When the reaction N-H* + MoO2Cl2 → N-MoO2Cl* + HCl at a full inhibitor layer of butyltrihydroxysilane (bound by Si(nBu)(OH)3 + NH2* → SiC4H11O3* + NH3; 3.4 per nm²) on a-Si3N4 slab terminated by NH2 (4.3 nm⁻²) and NH (4.3 nm⁻²) (1.16 nm² cell) is calculated with r2SCAN+rVV10 (remark: an unconfirmed saddle; one patch of a glass that a learned potential made; the slab has a lower form), the net Bader charge of the reacting N atom at the TS is -1.65 e, the net Bader charge of the reacting H atom at the TS is 0.40 e, the net Bader charge of the reacting Mo atom at the TS is 2.51 e and the net Bader charge of the reacting Cl atom at the TS is -0.36 e.